{"compound": "CoCl3", "space_group": "R-3", "method": "HSE12s", "theoretical band-gap energy [eV]": 3.71}
{"compound": "(010)-oriented Sr₂PdIn₂ surface", "space_group": "#12", "system": "slab thickness = 8.8 Å", "method": "HSEsol", "theoretical band-gap energy [eV]": 0.00}
{"compound": "(11-20)-oriented In₂CuAu₃Sn₃ surface", "space_group": "#156", "system": "slab thickness = 4.6 Å", "method": "r²SCAN+SOC", "theoretical band-gap energy [eV]": 0.00}
{"compound": "(111)-oriented Ra₂Sn surface", "space_group": "#225", "system": "slab thickness = 19.6 Å", "method": "HSE", "theoretical band-gap energy [eV]": 0.20}
{"compound": "BaO", "system": "(10-10) surface slab, roughly 8 Å in thickness, outermost Ba sites occupied by Ca", "method": "SCAN+rVV10", "theoretical band-gap energy [eV]": 1.93}
{"compound": "Ta3B4", "space_group": "Immm", "method": "HSE03+SOC", "theoretical band-gap energy [eV]": 0.00}
{"compound": "(110)-oriented Ir₂Sn₃ surface", "space_group": "#15", "system": "slab thickness = 10.3 Å", "method": "GGA-PBEsol", "theoretical band-gap energy [eV]": 0.00}
{"compound": "(010)-oriented CaPb₂Te₃ surface", "space_group": "#71", "system": "slab thickness = 16.0 Å", "method": "GGA-PBEsol", "theoretical band-gap energy [eV]": 1.04}
{"compound": "HfCu₄Zn₄", "space_group": "#139", "method": "r²SCAN+SOC", "theoretical band-gap energy [eV]": 0.00}
{"compound": "Au₃Al₃Se₅S", "space_group": "#8", "method": "HSE", "theoretical band-gap energy [eV]": 2.02}
{"compound": "Mn2FeGa", "space_group": "F-43m", "system": "(110) surface, 4.0 Å film", "method": "HSE", "theoretical band-gap energy [eV]": 0.00}
{"compound": "Hf₅ScMn₂Ru₄", "space_group": "#139", "method": "r²SCAN", "theoretical band-gap energy [eV]": 0.00}